First-principles data

NbV2MoTe8 [Pmm2] by r2SCAN+rVV10 → elastic constant C22 29.2 GPa, elastic constant C23 19.0 GPa
Nb2WMn [P4/mmm] by r2SCAN → elastic constant C12 79.9 GPa, elastic constant C66 69.3 GPa
Y2Pt3GaSi4 [P-4m2] by r2SCAN → elastic constant C44 31.6 GPa
Hf4VN4 [I4/m] by r2SCAN → elastic constant C12 105 GPa
Zr2MnPt [P4/mmm] by r2SCAN → elastic constant C66 35.7 GPa
Y8PtAs3Se4 [R-3m] by r2SCAN → elastic constant C11 115 GPa
BaPtCuBi2 [P21/m] by r2SCAN+rVV10 → elastic constant C66 20.1 GPa, elastic constant C15 0.9 GPa
Ca2NiPtO6 [C2/m] by r2SCAN+U → elastic constant C44 24.8 GPa, elastic constant C25 0.0 GPa
Cr4Mn [I4/m] by r2SCAN → elastic constant C16 41.6 GPa
Fe6Al5Ge [P2/m] by r2SCAN → elastic constant C46 2.7 GPa
La2Zr3Si4 [P21/c] by r2SCAN → elastic constant C25 1.9 GPa, elastic constant C35 -2.2 GPa
La6RuRhIn2 [R-3] by r2SCAN → elastic constant C33 63.7 GPa, elastic constant C44 21.2 GPa, elastic constant C14 -0.2 GPa
Hf2Cr3Fe [C2/m] by r2SCAN → elastic constant C22 136 GPa
FeNi2AuN [P4/mmm] by r2SCAN → elastic constant C66 73.8 GPa
Sr2Ag3In4Sn [P-4m2] by r2SCAN → elastic constant C44 7.7 GPa
(O2)RhF6 [P-1] by r2SCAN+rVV10 → elastic constant C46 -0.3 GPa, elastic constant C56 1.2 GPa
Sc5CoIr4 [P4/mmm] by r2SCAN → elastic constant C33 242 GPa
Ca2GeN [Cmcm] by r2SCAN → elastic constant C44 10.5 GPa, elastic constant C66 21.4 GPa
Y2Ir4GaSn3 [P-4m2] by r2SCAN → elastic constant C44 6.5 GPa
V2CS [P63/mmc] by r2SCAN → elastic constant C12 61.2 GPa
Sr2NiIr3Ge4 [P-4m2] by r2SCAN → elastic constant C66 24.0 GPa
La2B3C2 [P2/m] by r2SCAN → elastic constant C15 -1.0 GPa
Y2Pd4GeSi3 [P-4m2] by r2SCAN → elastic constant C12 82.4 GPa, elastic constant C44 47.7 GPa
VP4 [C2/c] by r2SCAN → elastic constant C46 -16.9 GPa
Zr2TiAl3 [P63/mmc] by r2SCAN → elastic constant C13 74.3 GPa, elastic constant C33 200 GPa
LaAuSnS [R-3m] by r2SCAN+rVV10 → elastic constant C44 12.9 GPa
VS2 [P63mc] by r2SCAN+rVV10 → elastic constant C12 33.9 GPa
Ba2Ni2Al [C2/c] by r2SCAN → elastic constant C15 2.7 GPa
Ti5RuZn4 [P4/mmm] by r2SCAN → elastic constant C33 156 GPa
BaPd4SbAs2 [P4/mmm] by r2SCAN → elastic constant C44 18.2 GPa
WFe14Al [P4/mmm] by r2SCAN → elastic constant C44 84.0 GPa, elastic constant C66 77.8 GPa
Ti2V2N3 [C2/m] by r2SCAN → elastic constant C25 6.4 GPa, elastic constant C35 10.1 GPa